Computed values

Within GGA-PBEsol, Na6Ga2As3P in Cm (remark: without LO-TO splitting) is found to have a highest zone-center phonon of 288 cm⁻¹.

Within BEEF-vdW, ScSBr in C2/m (remark: without LO-TO splitting) is found to have a highest zone-center phonon of 325 cm⁻¹.

HfZrO4 in Cmmm was studied in GGA-PBEsol (remark: without LO-TO splitting), where its highest zone-center phonon equals 784 cm⁻¹.

Within BLYP, MgPtCuGa in F-43m (remark: without LO-TO splitting) is found to have a highest zone-center phonon of 273 cm⁻¹.

Within r²SCAN+D4, monoclinic Ba2SeS2 in C2/m, monoclinic (remark: without LO-TO splitting) is found to have a highest zone-center phonon of 247 cm⁻¹.

PtSeS in P2/m was studied in r²SCAN+rVV10 (remark: without LO-TO splitting), where its highest zone-center phonon equals 342 cm⁻¹.

trigonal zirconium niobium carbide (Zr2Nb4C3) in P-3m1, trigonal was studied in GGA-PBEsol (remark: without LO-TO splitting), where its highest zone-center phonon equals 617 cm⁻¹.

monoclinic platinum niobium selenide (PtNbSe4) in P2/m, monoclinic (with the lattice vectors of ZrNbSe4) was studied in rVV10 (remark: without LO-TO splitting), where its highest zone-center phonon equals 226 cm⁻¹.